Computed values

MoMgBaO5 (P-1, No. 2); r2SCAN; volume 16.4 Å³/atom
AlMn2AgTe4 (P-4m2, No. 115); r2SCAN+rVV10; volume 28.5 Å³/atom